compound & space group & functional & elastic constant C33 [GPa] & elastic constant C44 [GPa] & Poisson's ratio (Hill average) & longitudinal speed of sound in a polycrystal [km/s] & transverse speed of sound in a polycrystal [km/s] & elastic Debye temperature [K] \\
\hline
Hf$_{2}$CAs & P6$_{3}$/mmc, No. 194 & DFT-PBEsol & 307.1 & 158.4 & 0.273 & 5.092 & 2.844 & 378.5 \\